PBEsol gives interstitial C at the prismatic ⟨a⟩ edge dislocation in Ru in P63/mmc (Burgers vector 1/3⟨11-20⟩, line along [0001], glide plane (1-100), one defect per 8.5 Å of line) (remark: the same calculation in r2SCAN missed its lab check in other metals) a defect–dislocation binding energy, positive for attraction of 1.54 eV.
B2GP-PLYP-D3(BJ)//ωB97X-D3(BJ) gives the gas-phase dissociative ionization e⁻ + SiF3(OMe) → SiF3 + OCH3⁺ (rearranged) + 2 e⁻ (remark: not checked against measurements) a 0 K thermochemical limit for the reaction of 12.55 eV.
LAK on r2SCAN geometries predicts that an In atom (bonded to 6 O; 3.45 Å from the defect) at an O vacancy holding one H (charge -1; as H on metal; the missing O was bonded to 1 In, 1 Ga and 2 Zn; nearest metals In at 1.8 Å, Zn at 2.0 Å, Zn at 2.3 Å, Ga at 2.7 Å and Ga at 3.5 Å) in amorphous In-Ga-Zn-O (In:Ga:Zn = 2:1:1) (remark: such values missed their lab check, which had only other elements; a learned potential made the glass; it may ionize in a larger cell; metals trap two of the electrons, and in HSE06 such forms are almost never as stable as charge +1) has a quadrupole coupling constant C_Q of ¹¹⁵In of -138 MHz.
r2SCAN gives an In atom (bonded to 5 O; 3.67 Å from the defect) at interstitial H (charge -1; as a hydroxyl; nearest metals Zn at 2.5 Å, In at 2.9 Å, Ga at 3.3 Å, Ga at 3.4 Å and Zn at 3.6 Å) in reduced-density amorphous InGaZnO4 (ρ = 4.75 g cm⁻³) (remark: not checked against measurements; a learned potential made the glass; it may ionize in a larger cell; metals trap two of the electrons, and in HSE06 such forms are almost never as stable as charge +1; without the cell's charged background, about 0.2 eV higher per unit of positive charge; with the core hole its sign may differ) an In 1s binding energy shift in the initial-state approximation, relative to the In mean in the pristine film of 0.06 eV and a ΔEB(In 1s, initial state) with respect to the same site in the defect-free cell of -0.08 eV.
r2SCAN+rVV10//rev-vdW-DF2 predicts that the reaction Ni(CH2CHCH2)Cp(g) + 2 SiH4(g) → NiSi2(s) + CpH(g) + CH3CHCH2(g) + 3 H2(g) (remark: this method missed its lab check, putting depositions too far uphill) has an electronic energy change of the reaction, ΔE of -2.41 eV, a reaction Gibbs energy at 200 °C with all gaseous species at partial pressures of 1 bar of -3.49 eV, a reaction Gibbs energy at 300 °C with all gaseous species at partial pressures of 1 bar of -3.72 eV and a reaction Gibbs energy at 400 °C with all gaseous species at partial pressures of 1 bar of -3.95 eV.
ωB97M-V//ωB97X-D3(BJ) predicts that gaseous Zn(vinyl)2 (name: divinylzinc) (remark: not checked against measurements; the ion is at best metastable) has an adiabatic electron affinity of -0.35 eV and an anion vertical detachment energy of 0.42 eV.
ωB97X-D3(BJ) predicts that the reaction of BCl3 with HCOOH to form BCl2OCHO and HCl in the gas phase has a Δ‡S at 298 K and 1 bar (singlet PES, referenced to separated reactants) of -165.6 J/(mol K) and a zero-point energy correction to the activation enthalpy from separated reactants (singlet pathway) of -6.0 kJ mol⁻¹.
optB88-vdW//r2SCAN+rVV10 predicts that butanethiol adsorbed on Si(100)-(2×1):H with one H per dimer atom (1.18 nm² cell) (remark: not checked against measurements) has a non-dissociative adsorption energy (negative if bound) of -0.51 eV.